Calculated properties

- elpasolite Cs2NaBiF6 [Fm-3m]: DFT (r2SCAN) strongest IR peak position 290 cm-1, band strength A of the most intense infrared absorption 1474 km/mol per formula unit, total IR intensity per unit volume 11.27 km/mol per Å³, relative contribution of the strongest band to the total infrared intensity 68 %, maximum zone-center phonon frequency without the nonanalytic correction 452 cm-1
- rhombohedral copper scandium oxide: r2SCAN+U strongest IR peak position 352 cm-1, band strength A of the most intense infrared absorption 2117 km/mol per formula unit, total IR intensity per unit volume 58.78 km/mol per Å³, relative contribution of the strongest band to the total infrared intensity 71 %, maximum zone-center phonon frequency without the nonanalytic correction 693 cm-1
- Be₃I₄Br₂ [Pna2₁]: r2SCAN+D3 strongest IR peak position 400 cm-1, band strength A of the most intense infrared absorption 1512 km/mol per formula unit, total IR intensity per unit volume 10.27 km/mol per Å³, relative contribution of the strongest band to the total infrared intensity 50 %, maximum zone-center phonon frequency without the nonanalytic correction 550 cm-1
- Na3BSe3 [P63/m]: DFT (r2SCAN) strongest IR peak position 698 cm-1, band strength A of the most intense infrared absorption 1038 km/mol per formula unit, total IR intensity per unit volume 9.58 km/mol per Å³, relative contribution of the strongest band to the total infrared intensity 60 %, maximum zone-center phonon frequency without the nonanalytic correction 698 cm-1
- Li₂CuVO₄ [Pmn2₁]: DFT (r2SCAN) strongest IR peak position 752 cm-1, band strength A of the most intense infrared absorption 1439 km/mol per formula unit, total IR intensity per unit volume 56.53 km/mol per Å³, relative contribution of the strongest band to the total infrared intensity 30 %, maximum zone-center phonon frequency without the nonanalytic correction 797 cm-1
- RbPrZnS₃ [Cmcm]: r2SCAN+rVV10 strongest IR peak position 169 cm-1, band strength A of the most intense infrared absorption 719 km/mol per formula unit, total IR intensity per unit volume 12.01 km/mol per Å³, relative contribution of the strongest band to the total infrared intensity 37 %, maximum zone-center phonon frequency without the nonanalytic correction 320 cm-1
- B1 yttrium(III) nitride: DFT (r2SCAN) strongest IR peak position 192 cm-1, band strength A of the most intense infrared absorption 4450 km/mol per formula unit, total IR intensity per unit volume 151.68 km/mol per Å³, relative contribution of the strongest band to the total infrared intensity 100 %, maximum zone-center phonon frequency without the nonanalytic correction 192 cm-1
- MnSiP₅ [Cm]: DFT (r2SCAN) strongest IR peak position 345 cm-1, band strength A of the most intense infrared absorption 1499 km/mol per formula unit, total IR intensity per unit volume 38.37 km/mol per Å³, relative contribution of the strongest band to the total infrared intensity 37 %, maximum zone-center phonon frequency without the nonanalytic correction 531 cm-1
- KY₂CuO₄ [P3̄m1]: DFT (r2SCAN) strongest IR peak position 281 cm-1, band strength A of the most intense infrared absorption 3144 km/mol per formula unit, total IR intensity per unit volume 38.43 km/mol per Å³, relative contribution of the strongest band to the total infrared intensity 65 %, maximum zone-center phonon frequency without the nonanalytic correction 699 cm-1
- delafossite silver chromium dioxide [R3̄m]: DFT (r2SCAN) strongest IR peak position 484 cm-1, band strength A of the most intense infrared absorption 1666 km/mol per formula unit, total IR intensity per unit volume 46.96 km/mol per Å³, relative contribution of the strongest band to the total infrared intensity 75 %, maximum zone-center phonon frequency without the nonanalytic correction 632 cm-1